RPBE on rescaled r2SCAN geometries run on cubic Al (Fm-3m), pair of hydrogen interstitials, 108-site supercell (remark: not checked against measurements; takes r2SCAN's k-mesh correction, which is too large for this functional) finished: maximum binding energy among the configurations examined (attraction positive) = 0.062 eV
LAK on r2SCAN geometries run on amorphous InGaZnO4 (cooled at 3 K/ps), O atom (bonded to 2 In and 2 Zn at 2.00 to 2.24 Å), defect-free, quenched sample 4 (remark: such values missed their lab check; a learned potential made the glass) finished: ¹⁷O NMR quadrupolar coupling parameter C_Q = -1.88 MHz
rev-vdW-DF2 run on tetragonal V-Zn compound V4Zn5 (I4/mmm) (remark: not checked against measurements) finished: harmonic formation enthalpy at 298 K = -0.049 eV/atom
r2SCAN run on β-Ga2O3 (C2/m), W on Ga's site, on the Ga site with 6 O neighbours at a mean 2.00 Å, net spin 2 μB at charge +1 and 3 μB at charge 0 (remark: one charge would lose its carrier to a band; the host also self-traps holes; from an extrapolated curve; such barriers missed their lab check, and real ones can be far lower) finished: ΔEb for hole capture, q = 0 (classical, from potential energy curves along the configuration coordinate) = 1.68 eV, nonradiative hole capture barrier in the Marcus approximation, charge state 0 before capture = 1.84 eV
RPBE ΔSCF on r2SCAN+rVV10 geometries run on clean (110)-oriented RuAl surface, Si atom (bonded to 2 F, and to 2 Ru of the surface) of intact adsorbed SiF2, coverage 1.00 per nm² (remark: its lab check passed, but had no case like this) finished: Si 2p3/2 XPS peak position on a Fermi-referenced binding-energy scale calibrated with one measured line = 100.32 eV
r2SCAN molecular dynamics run on α-cristobalite SiO2(101) with 4.9 F per nm², recoil ejection of O from the surface, kick 50° from the outward normal at a random open azimuth to the O atom, which has 2 O-Si bonds to the surface and lies 1.42 Å below the highest atom, 1.63 nm² cell at 0 K, one trajectory after a recoil of 14.05 eV finished: O kinetic energy perpendicular to the surface at 6.75 fs = 4.64 eV, O kinetic energy perpendicular to the surface at 14.6 fs = 2.15 eV, O kinetic energy perpendicular to the surface at 27.37 fs = 0.81 eV, O kinetic energy perpendicular to the surface at 48.18 fs = 0.27 eV, O kinetic energy perpendicular to the surface at 79.83 fs = 0.19 eV, O kinetic energy perpendicular to the surface at 109.83 fs = 0.28 eV
rev-vdW-DF2 on r2SCAN+rVV10 geometries run on SiN:H (amorphous, H content 20 at.%, model Si44N62H26), reaction Si-H + HBr → Si-Br + H2 of one molecule with one Si-H bond, at one 1.48 Å bond picked for a low product, with the attacked Si bonded to 1 H and 3 N, and the leaving H to 1 Si (remark: the same calculation in r2SCAN+rVV10 missed its lab check on reaction energies; the glass is a bond-switching model) finished: energy change on reaction (starting from the free gas and the empty glass, by-product lost to the gas phase, negative if energetically favoured) = -1.18 eV
harmonic transition-state theory on rev-vdW-DF2 run on NH2NH* dissociation to NHNH* + H* on O/Ru(0001) with 11.8 O atoms/nm², 1.02 nm² cell (remark: this method missed its lab check on clean surfaces' barriers) finished: log10 of the rate constant of the forward reaction in s⁻¹ at 200 °C = -2.1, log10 of the rate constant of the forward reaction in s⁻¹ at 300 °C = 0.5, log10 of the rate constant of the forward reaction in s⁻¹ at 400 °C = 2.4, log10 of the reverse rate constant in s⁻¹ at 300 °C, per site at unit coverages = 7.4
r2SCAN+rVV10 run on slab model of the orthorhombic Pbcn HfO2 (001) surface (free-standing, 6 cation layers), indexed on a 4.9 × 5.7 × 5.2 Å cell, with 2 H2O taken up on each face per 28 Å² cell (remark: this method missed its lab check) finished: specific surface energy (mean of both faces, relative to the crystal and free H2O at 0 K) = -0.21 J/m², energy of adsorption on the initially bare film, per H2O (negative when energetically favoured) = -1.949 eV
PBEsol on r2SCAN geometries run on tetragonal tungsten nitride (W2N) (I41/amd), copper hopping between interstitial positions (remark: not checked against measurements; the host's order may not be its lowest) finished: barrier to migration parallel to the (001) plane = 2.46 eV, Em (3D) = 2.46 eV, formation energy of the highest transition state for Cu migration, referenced to bulk Cu = 6.54 eV, true interstitial energy above the ground-state configuration on a host lattice site = 0.00 eV, Em for the direct interstitial mechanism, solute never residing on a host site = 2.46 eV
PBEsol on rescaled r2SCAN geometries run on cubic Rh (Fm-3m), free-standing (100) nanofilm (thickness 0.38 nm), 2 atomic layers, 300 K, current along [001] (remark: not checked against measurements; functionals differ widely on its moments) finished: Sharvin conductance per unit width = 12.6 G₀/nm, Sharvin conductance per unit cross section GSh/A = 2.58 ×10¹⁵ S/m², ballistic conductance per area normalized to the bulk value = 1.08, ratio of electrical conductivity to that of the bulk for a common constant relaxation time = 0.695, ratio of majority-spin to total ballistic conductance = 47 %
r2SCAN+rVV10 run on one Mo atom on free-standing monolayer 1T-HfSe2 with one Se vacancy in the upper face, where it lands from above, in a periodic sheet of 47 atoms finished: HOMO energy relative to the vacuum level on the atom's side = -5.33 eV, LUMO energy referenced to vacuum at the atom-bearing face = -4.67 eV
scalar-relativistic ωB97M-V run on an isolated pair of neutral Cr atoms, lowest electronic state found, head-on collision, by centre-of-mass energy (remark: not checked against measurements) finished: distance of closest approach r0 at E = 1000 eV = 0.507 Å, distance of closest approach r0 at E = 3000 eV = 0.3416 Å
PBEsol on rescaled r2SCAN geometries run on cubic Cu (Fm-3m), free-standing (110) nanofilm (thickness 4.05 nm), 32 atomic layers (remark: this method missed its lab check on elements' work functions) finished: Φ = 4.47 eV
ωB97M-V/SMD//B3LYP-D4 run on conversion of H2O2 and GaCl2(SbH2)(H2O) to H2O and GaCl2(OSbH2)(H2O) in an aqueous medium, undissociated molecules at 1 mol/L in pure water, no explicit solvent (remark: checked against only a few measurements) finished: free energy of reaction ΔGr (T = 25 °C) = -343.7 kJ mol⁻¹, electronic energy difference ΔEel (products minus reactants) = -354.0 kJ mol⁻¹
PBEsol run on clean p(2×2)-reconstructed Si(100) surface with asymmetric dimers, band of the symmetric C-H stretch of CH2 bonded to C and N (the higher in wavenumber of 2 such; one mode per cell) at the reacting site after the step Hf(NEtMe)4 → Hf(NEtMe)3* + NEtMe*, 1.2 nm² cell (remark: the product may have lower forms) finished: harmonic normal-mode frequency = 2862 cm^-1
r2SCAN run on polar orthorhombic (Pca21) ZrO2 with Mg on 3.12% of the cation sites and compensating vacancies on 1.56% of the O sites, clamped to the polar phase's (111) plane at -3% biaxial strain, in its own lowest orientation, one quasi-random Zr31MgO63 cell (remark: not checked against measurements) finished: calculated band-gap energy (counting any defect levels) = 4.09 eV
PBEsol on r2SCAN geometries run on single interstitial Rh atom in a-Ta36Si14N50, relaxed from the largest voids, mean over sites (remark: the same calculation in r2SCAN missed its lab check; a learned potential made the glass; the glass settled further at some sites; single hops understate the barrier to diffusion) finished: min Em (single hop) = 1.30 eV, insertion energy at the transition state of the easiest hop, with respect to bulk Rh = 1.01 eV
r2SCAN-D4//ωB97X-D3(BJ) run on electron-induced loss of a singly charged bromine cation from gas-phase WBr6 leaving neutral WBr5 and 2 free electrons (remark: not checked against measurements; includes a large, rough spin-orbit shift) finished: Eth (thermochemical, 0 K) = 13.52 eV
CCSD(T)//PBE0-D3(BJ) run on gas-phase reaction SiMe(NMe2)3 + HF → SiF(NMe2)3 + CH4 (remark: not checked against measurements; the barrier from the reactants' complex may be much higher) finished: single-step enthalpy of the transition state relative to separated reactants at 298 K = 156.4 kJ mol⁻¹
HSE06 run on monoclinic ZrO2 (P21/c), substitutional niobium on the zirconium site (Nb(Zr)), in its lowest form at each charge (remark: not checked against measurements) finished: (+/0) charge transition level above the VBM = 3.83 eV, d(ET − EV)/dp, +1/0 level = 12 meV/GPa, pressure coefficient of the energy separation from the (+1/0) level up to the CBM = -15 meV/GPa
RPBE on r2SCAN geometries run on MoSi2 (I4/mmm), Li migration by the vacancy mechanism, on Si's site, paired with a vacancy of Si (remark: the same calculation in r2SCAN missed its lab check; may not be converged with the cell's size) finished: extrinsic diffusion activation energy (fixed vacancy concentration) = 0.95 eV
PBEsol run on diffusion of the Ti vacancy along the coincidence interface of C54 TiSi2(001) with Ru(0001), matched at 1:3 surface cells, rotated by 29.9°, Ru strained by 2% and 1.4%, with a the shortest axis and c the longest (remark: the same calculation in r2SCAN missed its lab check; an idealized interface) finished: migration barrier along [110] = 2.42 eV, migration activation energy in-plane, at right angles to [110] = 2.55 eV, excess migration barrier over bulk for the easiest direction = -1.42 eV, migration barrier in the easiest direction minus the bulk's, plus the segregation energy = -2.52 eV
r2SCAN ΔSCF on r2SCAN+rVV10 geometries run on gaseous tetrahydrofuran (THF), C atom (bonded to 2 H and 2 C; one of 2 alike), isolated molecule finished: C 1s core-electron binding energy (CEBE) relative to vacuum after calibration to a single measured line = 290.82 eV, XPS chemical shift of C 1s vs. C bonded to 4 H in CH4(g) = -0.02 eV, initial-state C 1s chemical shift referenced to C bonded to 4 H atoms in the free CH4 molecule = 0.67 eV, C 1s core-level shift minus its initial-state part, relative to C bonded to 4 H in gas-phase CH4 = -0.69 eV
rev-vdW-DF2 run on Co(CH2CHCH2)(CO) on Si-terminated CoSi2(111) finished: closest Co(ads)–Si(surf) contact = 2.30 Å, minimum Co-Co bond length between adsorbate and surface = 2.45 Å, closest C(ads)–Si(surf) contact = 1.92 Å, closest C(ads)–Co(surf) contact = 1.94 Å, longest Co-C bond length in the adsorbate = 2.15 Å, maximum C-C bond length within the adsorbate = 1.50 Å
r2SCAN+rVV10//rev-vdW-DF2 run on adlayer of dmap on Al-terminated θ-CuAl2(001), 1.46 nm² cell, dmap: 1-dimethylamino-2-propoxide (remark: not checked against measurements; the surface itself rearranges; may be far too high, as forms that rebuild the surface were set aside) finished: integral formation energy per adsorbate at 4.8 nm⁻² coverage, vs. CH4(g), H2O(g), NH3(g) and H2(g) = 3.91 eV
r2SCAN run on interfacial Si in the Rh(111)/SiO2(0001) coincidence interface (crystalline SiO2, α-quartz structure, O-terminated), one solute atom per 0.81 nm², matched at 13:4 surface cells, rotated by 13.9°, SiO2 strained by -1.5% and -1.5% (remark: not checked against measurements; an idealized interface, with no sites tried inside the SiO2; a lower, rearranged form isn't counted) finished: ΔE_seg for the most stable segregation site, bulk Rh substitutional reference (negative = attractive) = -1.53 eV
HSE06 on r2SCAN geometries run on amorphous In-Ga-Zn oxide (In:Ga:Zn = 1:4:1), Ga atom (bonded to 5 O; to 6 O without the defect; 2.27 Å from the defect) at an O vacancy (charge +2; the missing O was bonded to 1 In and 2 Ga; nearest metals Ga at 2.1 Å, Ga at 2.3 Å, Ga at 2.5 Å, In at 2.9 Å and Ga at 2.9 Å) (remark: such values missed their lab check; a learned potential made the glass) finished: ⁷¹Ga C_Q = 8.1 MHz
r2SCAN run on W(110)/m-HfO2(010)/W(110) MIM structure with 5.6 added oxygen atoms per nm², O atom (bonded to 1 Al at 1.89 Å, 1 W at 2.01 Å and 1 Hf at 2.09 Å; bonded to the added Al; 2.0 Å into the monoclinic HfO2(010) from the electrode's outer plane) at Al on Hf's site (3.0 Å into the monoclinic HfO2(010) from the electrode's outer plane) in a stack (remark: one small model of the interface) finished: Bader charge on O in the ground state = -1.38 e, electron accumulation on the atom upon its core ionization, counted over bands within approx. 1 eV of the Fermi level = -0.02
r2SCAN+rVV10 run on isolated Cu adatom on Mo(110) whose top layer contains Zn at a fraction of 1/4 (remark: this method missed its lab check on metal adatoms; the added element's arrangement is assumed) finished: adsorption energy relative to the free atom (negative = bound) = -3.660 eV
ωB97M-V//ωB97X-D3(BJ) run on the gas-phase dissociative ionization e⁻ + CoCl(OH) → Co(OH)⁺ + Cl + 2 e⁻ (remark: not checked against measurements) finished: Eth (thermochemical, 0 K) = 12.48 eV
DD-r2SCAN run on 4H-SiC (P63mc), carbon-hydrogen pair (C(Si)–H(i)), in its lowest form at each charge (remark: its two charges lie on unlike sites or axes; not checked against measurements) finished: acceptor ionization energy (0/-) = 2.78 eV, d(ET − EV)/dp, 0/-1 level = 11 meV/GPa, pressure coefficient of the energy separation from the (0/-1) level up to the CBM = -8 meV/GPa